Simulation summary

1. CdTiO3 (Pnma), (120) surface: DFT-r2SCAN surface energy 1.04 J/m²
2. Mg₂Sn₇Te₁₀(101) surface (P4/mmm): r2SCAN+rVV10 surface energy 0.34 J/m²
3. CrGaO₃(112̄0) surface (R32): r2SCAN+U surface energy 1.92 J/m²
4. MoTeO6 (P21), (101) surface: r2SCAN+U surface energy 0.90 J/m²
5. Ba4Eu4Zn3PtO15 (P63mc), (0001) surface: DFT-r2SCAN (remark: may be polar) surface energy 0.97 J/m²
6. LaAs (lanthanum monoarsenide) (Pm3̄m), (210) facet: r2SCAN+rVV10 (remark: perhaps lowered by a distortion) surface energy 0.86 J/m²
7. CdAlSbSe (R3m), (11-20) surface: r2SCAN+rVV10 surface energy 0.58 J/m²
8. O₁₃Si₃SrY₄(110) surface (P1): DFT-r2SCAN surface energy 1.30 J/m²
9. Ba₃S₅Sn(100) surface (Pnma): DFT-r2SCAN surface energy 0.40 J/m²
10. Au₂Ca₂ClO₄Y(011̄2) surface (P3̄m1): DFT-r2SCAN surface energy 0.67 J/m²
11. CaGaLa₂(221) surface (P4/mmm): DFT-r2SCAN surface energy 0.62 J/m²
12. Cd4ZnO5 (Cmc21), (001) surface: r2SCAN+rVV10 surface energy 0.95 J/m²
13. Be₃Cu₂Mg(213̄0) surface (P6/mmm): DFT-r2SCAN surface energy 1.91 J/m²
14. Zn8FeGa3O9N3 (P1), (010) surface: DFT-r2SCAN surface energy 1.20 J/m²
15. MnN₂Ta(021) surface (Cmcm): r2SCAN+rVV10 surface energy 2.12 J/m²
16. Ge₄Se₁₄Y₅(010) surface (P1): r2SCAN+rVV10 surface energy 0.52 J/m²